{"formula": "Al3GaO4", "sg": "C2", "xc": "r2SCAN+D3(BJ)-ATM", "hole conductivity effective mass (directional harmonic mean) [m₀]": 1.117, "maximum zone-centre vibrational frequency of the computational cell [1/cm]": 737.4, "energy relative to the composition-weighted average of GaO and AlO in their Immm forms [meV/atom]": -32.05}
{"formula": "Cs₂Na₂PoTe", "sg": "Imma, orthorhombic", "xc": "DFT-r2SCAN", "hole conductivity effective mass (directional harmonic mean) [m₀]": 0.911, "maximum zone-centre vibrational frequency of the computational cell [1/cm]": 174.0, "energy relative to the composition-weighted average of CsNaPo and CsNaTe in their P4/nmm forms [meV/atom]": 1.478}
{"formula": "Rb₂CaMgAs₂", "sg": "P-4m2, tetragonal", "xc": "DFT (LDA)", "remark": "doubtful", "hole conductivity effective mass (directional harmonic mean) [m₀]": 1.683}
{"formula": "Sr5ZnO6", "sg": "C2/m", "xc": "DFT-r2SCAN", "remark": "doubtful: two programs disagree under PBEsol", "hole conductivity effective mass (directional harmonic mean) [m₀]": 0.959}
{"formula": "B3PAsSb", "sg": "P3m1", "xc": "DFT-r2SCAN", "hole conductivity effective mass (directional harmonic mean) [m₀]": 0.236}
{"formula": "Fr₂NaTlF₆", "sg": "Fm-3m, cubic", "xc": "LDA+SOC", "hole conductivity effective mass (directional harmonic mean) [m₀]": 1.150, "modulus of rigidity (Hill average) [GPa]": 22.24, "E_Hill [GPa]": 57.56, "C11 [GPa]": 77.16, "C12 [GPa]": 31.22}
{"formula": "Cd₃SnSe₄", "sg": "I-42m, tetragonal", "xc": "TASK", "hole conductivity effective mass (directional harmonic mean) [m₀]": 0.885}
{"formula": "ZnCdAl₂As₂O₂", "sg": "P2₁, monoclinic", "xc": "r2SCAN+rVV10", "hole conductivity effective mass (directional harmonic mean) [m₀]": 0.628, "energy relative to the composition-weighted average of ZnAlAsO and CdAlAsO in their Pca21 forms [meV/atom]": -4.930}